Computed values

PBEsol on HSE06 geometries predicts that a Nᵢ-Nb_{Hf} pair in monoclinic hafnium oxide (q = +1, S = 1/2, approximately C1 symmetry) (remark: this charge is never the stable one) has a total hafnium spin population of 0.03 electrons, a total nitrogen spin population of 0.48 electrons, a total niobium spin population of -0.01 electrons and a total oxygen spin population of 0.51 electrons.